DFT results

InIr₄La₂Si₃ (No. 115); r2SCAN meta-GGA; states at Fermi level with spin-orbit coupling: 0.49 per eV per atom
Y2CuSn3 (Fmmm); r2SCAN meta-GGA; states at Fermi level with spin-orbit coupling: 0.32 per eV per atom